Computed values

r2SCAN ΔSCF on r2SCAN+rVV10 geometries gives a C atom (bonded to 3 H and N; one of 3 alike) of intact adsorbed NMe3 on clean NiAl(110) slab (surface coverage 1.08 nm⁻²) (remark: not checked against measurements) an initial-state part of the C 1s shift (relative to C bonded to 3 H and N in gaseous NMe3, after adding the adsorbate-free surface's work function) of 1.70 eV.